Calculated properties

low quartz (SiO$_{2}$), Be substituting for Si, charge -1, spin 1/2, about C1 symmetry, nucleus: O with 2 Si at 1.62 Å, 2.66 Å from the atom with the most spin
functional: PBEsol on HSE06 geometries
isotropic ¹⁷O hyperfine constant A$_{iso}$: -8.50 MHz
oxygen-17 anisotropic hyperfine constant b, defined by A∥ = a + 2b: -2.55 MHz
¹⁷O quadrupolar coupling constant C$_{Q}$: -5.23 MHz
net unpaired spin inside the atomic Voronoi polyhedron: 0.016 electrons

monoclinic HfO$_{2}$, P substituting for Hf, charge 0, spin 1/2, about C1 symmetry, nucleus: O with 3 Hf at 2.08 to 2.14 Å, 2.8 Å from the atom with the most spin
functional: DD-PBE0 on HSE06 geometries
remark: this charge is never the stable one
isotropic ¹⁷O hyperfine constant A$_{iso}$: -25.0 MHz
oxygen-17 anisotropic hyperfine constant b, defined by A∥ = a + 2b: -6.76 MHz
¹⁷O quadrupolar coupling constant C$_{Q}$: 0.69 MHz
net unpaired spin inside the atomic Voronoi polyhedron: 0.047 electrons

alpha-Al$_{2}$O$_{3}$ (R$\bar{3}$c, #167), oxygen divacancy, charge +1, spin 1/2, about Ci symmetry, nucleus: O with 4 Al at 1.87 to 1.96 Å, 3.22 Å from the atom with the most spin, mean of 2 alike
functional: r²SCAN on HSE06 geometries
remark: in a test radical the isotropic part was over 25% off the all-electron value
isotropic ¹⁷O hyperfine constant A$_{iso}$: -16.8 MHz
oxygen-17 anisotropic hyperfine constant b, defined by A∥ = a + 2b: -3.21 MHz